Computed values

1. monoclinic C₆H₄Br₂O₂Se (space group #7), at 1 GPa: r2SCAN+D3(BJ) maximum first-shell bond length around oxygen 1.446 Å, volumetric change -6.756 %
2. monoclinic ordered Zr₀.₅Ti₀.₅O₂ (space group #13), -2% biaxial strain in the (010) plane: r2SCAN maximum first-shell bond length around oxygen 1.934 Å, relative change in the (010) interplanar spacing 2.357 %
3. CuMoO4 (space group Cmcm), +1.6% uniaxial strain along [100]: HSE06 maximum first-shell bond length around oxygen 2.005 Å, average lateral strain -0.579 %
4. orthorhombic strontium hafnate (space group #63), +1% uniaxial strain along [100]: HSE06 maximum first-shell bond length around oxygen 2.075 Å, average lateral strain -0.196 %